KTaO3 in R-3, (10-11) surface, 13.6 Å film by r2SCAN+SOC => IP 6.21 eV
Zr$_{2}$Ti$_{2}$CN$_{3}$ in R3m, (11$\bar{2}$0) face, 7.8 Å film by PBEsol => surface energy 3.02 J/m^2
LiLuC$_{2}$O$_{6}$ in R$\bar{3}$, substitutional mercury impurity at the lithium site, 1 in 4 by r2SCAN => ΔE$_{sub}$ 5.63 eV
intermetallic MgPd$_{6}$Ga$_{8}$ in R$\bar{3}$ by r2SCAN => E$_{f}$ -0.57 eV per atom
vanadium tungsten boride (V$_{2}$WB$_{6}$) in P6/mmm by OFR2 => N(E) within ~0.4 eV of E$_{F}$ 0.442 states/eV per atom
intermetallic SrHgSn in P6$_{3}$mc, (11$\bar{2}$0) face, 9.8 Å film by HSE03 (remark: doubtful: it includes the strain energy of another functional's geometry) => surface energy 0.68 J/m^2
intermetallic LuLi$_{4}$Ag in P6/mmm by SOGGA => N(E) within ~0.4 eV of E$_{F}$ 0.597 states/eV per atom
intermetallic Sn$_{2}$HgBi$_{2}$ in P4/mbm, (100) face, 12.9 Å film by HSEsol+SOC => N(E) within ~0.2 eV of E$_{F}$ 0.319 states/eV per atom
scandium iron cobalt antimonide (ScFeCo$_{2}$Sb$_{2}$) in Pmn2$_{1}$, substitutional copper impurity at the cobalt site (next to 1 Fe, 4 Sb and 3 Sc), 1 in 8 by r2SCAN => unit-cell edge length a 4.208 Å, cell length b 8.347 Å, c 5.958 Å, average distance from the dopant site to its 8 nearest neighbors 2.638 Å, volume change per atom 1.040 %
intermetallic SrCaAg in I4mm, (100) face, 7.6 Å film by EV93 (remark: doubtful: the cells may differ in a second way, such as a distortion that only some of them made, so their differences needn't come from the stated change) => work function φ 2.54 eV
indium gallium aluminum oxide (InGa$_{2}$AlO$_{6}$) in C2/c, (010) face, 9.0 Å film by r2SCAN => EA 5.12 eV
neptunium silicide (NpSi) in Cmcm, (001) face, 17.0 Å film by PBEsol => surface energy 1.74 J/m^2
In3Al2P3Sb2 in Cm by r2SCAN => unit-cell edge length a 14.02 Å, cell length b 4.232 Å, c 10.34 Å
strontium nickel fluoride (SrNiF$_{4}$), (010)-oriented film, about 7 Å thick (on the ordered crystal's own axes), with H for the outermost F by vdW-DF-cx => EA 4.70 eV
tetragonal Ni₂PdIrSi₂ in P4mm, Al-on-Si substitution (next to 1 Ir, 4 Ni and 4 Pd), 1 in 8 by HSE06 (remark: doubtful: it includes the strain energy of another functional's geometry) => ΔE$_{sub}$ 0.49 eV
barium magnesium silicide (Ba$_{2}$Mg$_{3}$Si$_{4}$) in C2/m, substitutional aluminum impurity at the magnesium site (site 2 of 3), 16.7% Al by r2SCAN+rVV10 => N(E) within ~0.4 eV of E$_{F}$ 0.289 states/eV per atom
AlPSiS, neutral sulfur antisite on the phosphorus site in a sheet, 48-atom cell, from the pure elements by r2SCAN+D4 => ΔE$_{f}$ 0.32 eV
Ru2Co3Ni in Pm, neutral Ru vacancy (site 2 of 4), 36-atom cell, from the pure elements by PBEsol => ΔE$_{f}$ 1.97 eV
scandium gallium aluminum nitride (ScGa$_{2}$AlN$_{4}$) in P$\bar{4}$m2, neutral gallium vacancy, 32-atom cell by PBEsol (remark: doubtful: the cell, or its vacuum, may be too small for this result) => net spin magnetization integrated over the cell 0.999 Bohr magnetons, largest local spin magnetic moment μ$_{spin}$ 0.316 Bohr magnetons
intermetallic ScZnIn$_{2}$, (001)-oriented film, about 7 Å thick ({0001} on the underlying hexagonal axes), with Hg for the outermost In by TM => N(E) within ~0.2 eV of E$_{F}$ 0.572 states/eV per atom
Rb$_{3}$NbSeTe$_{3}$ in R3m, neutral rubidium vacancy, 32-atom cell, from the pure elements by HSE06 (remark: doubtful: it includes the strain energy of another functional's geometry) => ΔE$_{f}$ 3.21 eV
Ga$_{4}$AlIn$_{5}$P$_{4}$Sb$_{6}$ in Cm by PET-OMat-S (machine-learned potential) => mean atomic volume 29.1 Å³/atom
intermetallic Co$_{2}$Ni$_{3}$Pt$_{5}$Cu$_{6}$ in P1 by MACE-MPA-0 (machine-learned potential) => mean atomic volume 13.0 Å³/atom
intermetallic Sc$_{3}$Pd$_{2}$ in P4/mmm, (110) face, 6.9 Å film by r2SCAN => surface energy 1.21 J/m^2
TiFe3Al2 in P4/mmm by EAM (force field) => C$_{44}$ 65.18 GPa, VRH Poisson's ratio 0.319, longitudinal wave velocity of the polycrystalline aggregate 4.983 km s⁻¹, v$_{t}$ (polycrystal) 2.568 km s⁻¹, elastic Debye temperature θ$_{D}$ 357.4 K
lacunar spinel Mo$_{4}$GaS$_{8}$ in F$\bar{4}$3m, substitutional selenium impurity at the sulfur site (3-fold site), 12.5% Se by PBEsol => spin polarization near the Fermi level -4.28 %, net spin magnetization integrated over the cell 0.418 Bohr magnetons, largest local spin magnetic moment μ$_{spin}$ 0.075 Bohr magnetons
intermetallic TiNbMnRu in P4mm, substitutional vanadium impurity at the manganese site, 1 in 8 by HSE06 (remark: doubtful: it includes the strain energy of another functional's geometry) => ΔE$_{sub}$ -0.70 eV
BaPtPd2Ga4 in R-3m, neutral N interstitial, 32-atom cell by PBEsol => N(E) within ~0.4 eV of E$_{F}$ 0.373 states/eV per atom
L21 TiCu$_{2}$Al, substitutional germanium impurity at the aluminum site, 1 in 8 by HSE06 => ΔE$_{sub}$ 0.74 eV
LaRhGa in P4/nmm, (100) surface, 4.3 Å film by r2SCAN => work function φ 3.34 eV
Hg$_{2}$TeBr$_{3}$ in P2$_{1}$/c, neutral lithium interstitial, 24-atom cell by r2SCAN+D3(BJ) => net spin magnetization integrated over the cell 1 Bohr magnetons, largest local spin magnetic moment μ$_{spin}$ 0.310 Bohr magnetons
hafnium gold gallium nitride (Hf$_{4}$AuGaN$_{2}$) in P$\bar{6}$m2, substitutional iron impurity at the gallium site, 1 in 4 by PBEsol => N(E) within ~0.4 eV of E$_{F}$ 0.469 states/eV per atom, spin polarization near the Fermi level -2.70 %, net spin magnetization integrated over the cell 2.264 Bohr magnetons, largest local spin magnetic moment μ$_{spin}$ 2.408 Bohr magnetons